gas-phase dissociation Ru(NH2)(hfac)(CO)2⁺ → Ru(NH2)(CO)2⁺ + hfac, hfac: hexafluoroacetylacetonato / ωB97M-V//ωB97X-D3(BJ) (remark: not checked against measurements; a ground state's spin is unsure) / ΔE of dissociation at 0 K 3.50 eV
bare cubic TaN(100), distorted, reaction MoO2Cl2 → MoO2Cl* + Cl* (dissociative adsorption), 1.54 nm² surface cell / RPBE//r²SCAN+rVV10 (remark: not checked against measurements; its electronic state is in doubt; other bonds change too; the ideal slab's distortion is peculiar to this cell) / adsorption energy before reaction, E(adsorbed) − E(separated) -4.03 eV / reaction energy ΔE, separated reactants → product -3.06 eV